First-principles data

gaseous Cr(CO)4(PF3)⁺, doublet, cation of: tetracarbonyl(trifluorophosphine)chromium / B2GP-PLYP-D3(BJ)//ωB97X-D3(BJ) (remark: a ground state's spin is unsure) / E_el(quartet) − E_el(doublet) 0.45 eV